DFT results

Task: estimate the PBEsol+DMFT result for an Ag_Fe center (13-fold site) in ε-Al₈Fe₅ (on 1 of 10 sublattice sites).
Answer: largest paramagnetic-state d-shell local moment at long times 1.356 μ_B and largest instantaneous d-shell moment m_inst 2.080 μ_B